{"compound": "Ga2Cu2La", "space_group": "I4/mmm, #139", "method": "r²SCAN+rVV10", "magnetization M [Bohr magnetons per atom]": 0.00}
{"compound": "GeAs4Te7", "space_group": "P-3m1, #164", "method": "HSE06", "calculated energy gap [eV]": 0.41}
{"compound": "K8Li8Pb7SiF48", "space_group": "P312", "method": "PBE0", "calculated energy gap [eV]": 6.54}
{"compound": "Sn3KTe4", "space_group": "Cmmm, #65", "method": "PBEsol", "ΔE_f [eV/atom]": -0.38}